r2SCAN run on amorphous InGaZnO4 of low density (5.53 g/cm³), O atom (bonded to 1 In, 1 Ga and 2 Zn; 2.55 Å from the defect) at interstitial H (charge -1; as H on metal; nearest metals Zn at 1.7 Å, Zn at 1.9 Å, Zn at 2.1 Å, Ga at 2.7 Å and Zn at 2.7 Å) (remark: not checked against measurements; a learned potential made the glass; usually not the lowest form at this charge; without the cell's charged background, about 0.2 eV higher per unit of positive charge; with the core hole its sign may differ) finished: O 1s binding energy shift in the initial-state approximation, relative to the O mean in the pristine film = -0.38 eV, initial-state contribution to the O 1s binding energy shift, referenced to the same atom with no defect present = -0.23 eV